Simulation summary

| crystal | system | method | remark | net Ir growth per cycle (400 °C) [atoms/nm²] |
|---|---|---|---|---|
| thermal ALD-Ir on Ir(211) (precursor: Ir(MeCp)(chd), reactant: H2) | doses: 10 Pa for 2 s then 100 Pa for 10 s, with 5 s purges, chd: 1,3-cyclohexadiene | a mean-field microkinetic model on rev-vdW-DF2 (worse than guessing on published processes) | this model missed its lab check; every site acts as a step edge in the model; the precursor already loosens a ligand as it lands; the model has no sink for the precursor's carbon, so any that stays limits growth; by-products leave only because the model's crowding weakens their binding; self-limited growth; growth that counts as self-limited may still rise with the dose | 10 |